Simulation summary

| Crystal | Case | Theory | Remark | Theoretical transition-state band gap at Γ [eV] |
|---|---|---|---|---|
| amorphous InGaZnO4 | reaction Zn-O + NH3 → Zn-NH2 + H-O of one molecule with one Zn-O bond, at one 1.95 Å bond picked for a low transition state and for a low product, with the attacked Zn bonded to 4 O, and the leaving O to 2 Zn, 1 Ga and 1 In at angles of 90°, 104° and 157° to the bond | r2SCAN+rVV10 | a learned potential made the glass; the attacked bond doesn't fully break; a higher saddle may lie on the way | 1.12 |